Task: estimate the r2SCAN+U result for hexagonal Fe4B6O13 [P63mc] (remark: the magnetic order is undecided).
Answer: maximum magnetic moment on an individual atom 3.41 μB, saturation magnetisation μ_0M_s 0.47 T and energy gain of the FM state over the most stable alternative spin configuration -2 meV per magnetic atom

Q: What does r2SCAN+rVV10 give for monoclinic CuMnO2(OH)2 [Pm] (remark: the magnetic order is undecided)?
A: The magnetization M is 0.25 Bohr magnetons per atom.

Q: What does GGA-PBEsol give for TiAgZn [P63/mmc]?
A: The D_calc is 7.99 g/cc and the N(EF) is 0.56 per eV per atom.

Experimentally, FeBO3 (R-3c) has an ordered moment of 4.7 μB (for Fe, 77 K). Experimentally, FeBO3 (calcite type, R-3c) has a saturation magnetisation of 0.011 T (300 K, weak ferromagnetic moment).
Q: What does r²SCAN give for trigonal iron(III) borate [P-31c]?
A: The maximum magnetic moment on an individual atom is 3.94 μB, the saturation magnetisation μ_0M_s is 0.00 T and the energy gain of the FM state over the most stable alternative spin configuration is -169 meV per magnetic atom.

Task: estimate the r²SCAN result for monoclinic Ag2LaLuS4 [P21].
Answer: formation energy from the elements -1.53 eV per atom

Q: What does r²SCAN give for rhombohedral FeAl3O6 [R3]?
A: The D_calc is 4.34 g/cc, the formation energy with respect to competing phases is 42 meV atom⁻¹ and the cohesive energy is 6.11 eV per atom.

Task: estimate the r²SCAN result for tetragonal YNiRuSi2 [I-4m2].
Answer: shear elastic modulus 93.3 GPa and Young's modulus E 234 GPa

Q: What does r²SCAN give for tetragonal LaIr2Al2 [I4/mmm]?
A: The volume is 18.9 Å^3/atom.

Task: estimate the r²SCAN result for CeCo4Ga [P-6m2].
Answer: D_calc 8.52 g/cc, formation energy with respect to competing phases 139 meV atom⁻¹, cohesive energy 4.41 eV per atom and N(EF) 0.63 per eV per atom

Q: What does r²SCAN give for Cs2GeTe3O12 [R-3m]?
A: The magnetization M is 0.00 Bohr magnetons per atom.

Task: estimate the r2SCAN+rVV10 result for rhombohedral TlY2AsSe2 [R-3m].
Answer: D_calc 6.19 g/cc and formation energy with respect to competing phases 30 meV atom⁻¹

Task: estimate the r²SCAN result for trigonal MgPdAg [P-3m1].
Answer: D_calc 8.06 g/cc, formation energy with respect to competing phases 75 meV atom⁻¹, cohesive energy 3.30 eV per atom and N(EF) 0.33 per eV per atom

Task: estimate the r²SCAN result for K2CaSiO4 [I-4].
Answer: volume 16.5 Å^3/atom

Task: estimate the r2SCAN+U result for rhombohedral KCuNiF6 [R-3m].
Answer: magnetization M 0.00 Bohr magnetons per atom

Q: What does r²SCAN give for cubic LiCu3VTe4 [P-43m]?
A: The magnetization M is 0.11 Bohr magnetons per atom.

Q: What does HSE give for rhombohedral V2SCl2 [R3m]?
A: The magnetization M is 0.00 Bohr magnetons per atom.

Q: What does r2SCAN+rVV10 give for orthorhombic NaAgHgO2 [Cmcm]?
A: The formation energy from the elements is -0.70 eV per atom.

Task: estimate the r²SCAN result for VNi [Pmma].
Answer: cohesive energy 4.83 eV per atom

Task: estimate the an independent-particle absorption spectrum (r2SCAN+rVV10, shifted to HSE06's gap) result for trigonal KLu2AuO4 [P-3m1] (gap: HSE06, wavelength: 589, thickness: 500).
Answer: Abbe coefficient 16.6

Task: estimate the r2SCAN+U result for monoclinic FePO4·H2O [C2/c].
Answer: D_calc 3.19 g/cc and formation energy with respect to competing phases -6 meV atom⁻¹

Q: What does r2SCAN+U+rVV10 give for tetragonal FrRaCrF5 [I4/mmm]?
A: The volume is 19.1 Å^3/atom.

Task: estimate the r²SCAN result for rhombohedral Na4Ti3O6 [R-3m].
Answer: volume 11.9 Å^3/atom

As measured, CdSeO3 (phase not stated) has a formation enthalpy of -585.1 kJ/mol, or -1.213 eV/atom (single crystal, 298.15 K, mean for alpha and beta polymorphs, solution calorimetry).
Task: estimate the r²SCAN result for orthorhombic cadmium selenite [Pnma].
Answer: formation energy from the elements -1.12 eV per atom

Q: What does r2SCAN+U give for rhombohedral Ac2NiVO6 [R-3]?
A: The volume is 12.4 Å^3/atom.

Q: What does r²SCAN give for ScCo2Ge2 [I4/mmm]?
A: The shear elastic modulus is 78 GPa and the Young's modulus E is 199 GPa.

Task: estimate the r2SCAN+U result for Ba2FeO3 [P21/c].
Answer: magnetization M 0.00 Bohr magnetons per atom

Q: What does r2SCAN+U give for orthorhombic CrOF [Pnma]?
A: The volume is 11.1 Å^3/atom.

Q: What does r²SCAN give for tetragonal calcium silicon nitride [I-42d]?
A: The D_calc is 3.33 g/cc, the formation energy with respect to competing phases is -50 meV atom⁻¹ and the cohesive energy is 5.51 eV per atom.

Task: estimate the r²SCAN result for Rb4Pb4Sn5 [I4mm].
Answer: calculated band gap 1.50 eV

Task: estimate the HSE result for Ba4In2Ti2O11 [Amm2].
Answer: calculated band gap 3.40 eV

Task: estimate the r²SCAN result for Zn2MnPI3 [Pmmn].
Answer: formation energy from the elements -0.60 eV per atom

Task: estimate the r²SCAN result for tetragonal CsLa2Br4Cl [I4/mcm].
Answer: calculated band gap 0.37 eV